First-principles data

| Formula | System | Method | Remark | Deformation energy of the surface [eV] | Deformation energy of the adsorbate [eV] | Interaction energy between the deformed adsorbate and the deformed surface [eV] | Adsorption energy contribution from nonlocal vdW correlation [eV] |
|---|---|---|---|---|---|---|---|
| SiH3(NMe2) adsorbed on amorphous SiO2 with 4.1 F per nm² | coverage 0.69 per nm², intact | r²SCAN+rVV10 | one small patch, and a learned potential made the glass; the surface is metastable, as it has a lower form | 0.02 | 0.01 | -0.57 | -0.37 |